Calculated properties

Calculations on Ba₂Ir₄In₁₃ [Cmc2₁, #36] with DFT (r2SCAN) yield a lightness in the CIE L*a*b* color space of 78, a redness (a*) of 0.00, a colour coordinate b* of 2 and a C* (CIELAB color) of 2.
Calculations on Rh2AgSn2 [P4/mbm] with DFT (r2SCAN) yield a lightness in the CIE L*a*b* color space of 74, a redness (a*) of 0.00, a colour coordinate b* of 2 and a C* (CIELAB color) of 2.
With DFT (r2SCAN), we obtain for Sr₃YAg₄ [P4/mmm, #123] a lightness in the CIE L*a*b* color space of 70, a redness (a*) of -7, a colour coordinate b* of -4 and a C* (CIELAB color) of 8.
With DFT (r2SCAN), we obtain for Ca6MgAg5 [P2/m] a lightness in the CIE L*a*b* color space of 83, a redness (a*) of 0.00, a colour coordinate b* of 11 and a C* (CIELAB color) of 11.